DFT results

[rev-vdW-DF2] OH/H-terminated Si(100)-(2×1) (one of each per dimer, all OH on the same side of the dimer row), band of the scissor of CH2 bonded to C and N (mixed with the antisymmetric deformation of CH3 bonded to C; antisymmetric deformation of CH3 bonded to N; 2 modes per cell) at the reacting site after the step O-H* + Hf(NEtMe)4 → O-Hf(NEtMe)3* + HNEtMe, computational cell 1.2 nm² in area (remark: not checked against measurements; the product may have lower forms): infrared intensity per cell for polarization perpendicular to the surface = 0.5 km/mol
[PBEsol] SiO2 (amorphous, surface OH: 4.1 nm⁻²), band of the umbrella of CH3 bonded to C (one mode per cell) at the reacting site after the step O-H* + Si(nPr)(OMe)3 → O-Si(nPr)(OMe)2* + MeOH, computational cell 1.5 nm² in area (remark: not checked against measurements; one small patch, and a learned potential made the glass; the product may have lower forms): infrared intensity per cell for polarization perpendicular to the surface = 2.3 km/mol